Simulation summary

According to DFT (PBE), a sheet of SnGeH has an a-axis length of 4.388 Å, a b-axis lattice constant of 6.206 Å and a thickness d from the bottommost to the topmost atom of 9.359 Å.
At the r2SCAN+rVV10 level, the point defect As_Se (site 1 of 3) in Sn₂Ge₂SSe₃ in Pm (with 8.33% arsenic) shows an a-axis length of 4.574 Å, a b-axis lattice constant of 3.860 Å, a c-axis lattice parameter of 11.13 Å, a doped-site bond distance d_avg, averaged over the 3 nearest neighbours of 2.638 Å and a volumetric strain based on volume per atom of -1.566 %.
According to r2SCAN meta-GGA, the point defect N_O in B4 MgO (with 4.17% nitrogen) has an a-axis length of 3.309 Å, a c-axis lattice parameter of 4.993 Å, a doped-site bond distance d_avg, averaged over the 4 nearest neighbours of 2.052 Å and a volumetric strain based on volume per atom of 0.415 %.
At the r2SCAN+D3(BJ) level, InGaSeTe in R3m shows an a-axis length of 4.046 Å, a c-axis lattice parameter of 25.34 Å, a density ρ of 5.424 g/cc, an avg. NN distance rNN of 2.632 Å and an avg. interlayer spacing of 8.447 Å.
According to DFT (PBEsol), the point defect Y_Zr in ordered Hf₀.₅Zr₀.₅O₂ in P-4m2 (1 in every 4 substituted) has an a-axis length of 3.614 Å, a c-axis lattice parameter of 5.147 Å, a doped-site bond distance d_avg, averaged over the 4 nearest neighbours of 2.265 Å and a volumetric strain based on volume per atom of 1.905 %.
At the r2SCAN meta-GGA level, the point defect Na_Hf (site 1 of 2) in Hf₂NbTi₅Si₈ in Pmm2 (1 in every 4 substituted) shows an a-axis length of 3.627 Å, a b-axis lattice constant of 7.605 Å, a c-axis lattice parameter of 9.104 Å, a doped-site bond distance d_avg, averaged over the 12 nearest neighbours of 2.963 Å and a volumetric strain based on volume per atom of 0.637 %.
According to DFT (PBEsol), the point defect Cd_Al in CoCuAl₂ in P4/mmm (1 in every 16 substituted) (remark: doubtful: the cells may be in different spin or electronic states, so their differences needn't come from the stated change) has an a-axis length of 2.863 Å, a c-axis lattice parameter of 5.983 Å, a doped-site bond distance d_avg, averaged over the 14 nearest neighbours of 2.738 Å and a volumetric strain based on volume per atom of 1.819 %.
According to r2SCAN meta-GGA, Ga substituting for Zn (site 1 of 3) in CdHgZn3S5 in R3m (16.7% Ga) has an a-axis length of 3.980 Å, a c-axis lattice parameter of 48.85 Å, a doped-site bond distance d_avg, averaged over the 4 nearest neighbours of 2.394 Å and a volumetric strain based on volume per atom of 2.026 %.